Calculated properties

## amorphous phase of In-Ga-Zn-O with 5:1:6 cation stoichiometry, Zn atom (neighbours O at 1.90, 1.90, 2.04 and 2.22 Å; nearest metal Zn at 2.88 Å; 2.04 Å from the defect) at an O vacancy (charge +2; the missing O was bonded to 1 In and 3 Zn; nearest metals Zn at 2.0 Å, In at 2.3 Å, Zn at 2.4 Å, Zn at 2.5 Å and In at 3.6 Å)
HSE06 on r2SCAN geometries results
remark: such values missed their lab check; a learned potential made the glass
zinc-67 quadrupolar coupling C_Q: 52.0 MHz
asymmetry parameter of the nuclear quadrupole interaction: 0.48

## a-InZnO (In:Zn = 1:3), Zn atom (bonded to 4 O; 3.52 Å from the defect) at an O vacancy holding one H (charge -1; as H on metal; the missing O was bonded to 1 In and 3 Zn; nearest metals Zn at 1.5 Å, Zn at 1.8 Å, In at 2.0 Å, Zn at 2.5 Å and Zn at 3.1 Å)
HSE06 on r2SCAN geometries results
remark: such values missed their lab check; a learned potential made the glass; it may ionize in a larger cell; metals trap two of the electrons, and in HSE06 such forms are almost never as stable as charge +1
zinc-67 quadrupolar coupling C_Q: 46.2 MHz